Calculated properties

SOGGA11 predicts that zinc blende magnesium selenide (biaxially strained by +0.8% in the (001) plane) (remark: doubtful: the cells may be in different spin or electronic states, so their differences needn't come from the stated change) has an E_strain of -7.300 meV atom⁻¹ and a mean biaxial stress (tension positive) of 0.036 GPa. SevenNet-l3i5 (machine-learned potential) predicts that FHOZn (Pnma, no. 62) (remark: without LO-TO splitting) has a maximum zone-center phonon frequency (no LO-TO splitting) of 3531 cm-1. PBEsol+D3(BJ)-ATM gives ordered Ba0.5Sr0.25Ca0.25Te (Cmmm, no. 65) a volume per atom of 36.5 Å³/atom. PET-MAD-S 1.6 (machine-learned potential) gives intermetallic LiBaBi (P-6m2, no. 187) a volume per atom of 33.8 Å³/atom.